Computed values

| Formula | Symmetry | Method | Lowest optical phonon at Γ (negative if imaginary) by a learned potential [cm⁻¹] | Highest phonon at Γ without the LO shift by a learned potential [cm⁻¹] | Lowest phonon among the waves that double the cell (negative if imaginary) by a learned potential [cm⁻¹] | Most imaginary phonon (negative, or 0 if there is none) by a learned potential [cm⁻¹] | Top of the phonon spectrum by a learned potential [cm⁻¹] | Mean phonon frequency by a learned potential [cm⁻¹] |
|---|---|---|---|---|---|---|---|---|
| Li$_2$Ag$_3$H | P$\bar{3}$m1 | PET-OMAD, harmonic (on a structure that the potential relaxed and DFT didn't) | 44 | 894 | 22 | 0 | 1079 | 321 |
| Pd$_2$AgH$_2$ | I4/mmm | a learned potential, harmonic, on a structure that the potential relaxed and DFT didn't | 90 | 582 | 52 | 0 | 662 | 269 |
| NaTlO | R3m | a learned potential, harmonic, on a structure that the potential relaxed and DFT didn't | 115 | 366 | 17 | 0 | 444 | 192 |
| barium thiocyanate | C2/m | a learned potential, harmonic, on a structure that the potential relaxed and DFT didn't | 61 | 2105 | 29 | 0 | 2155 | 440 |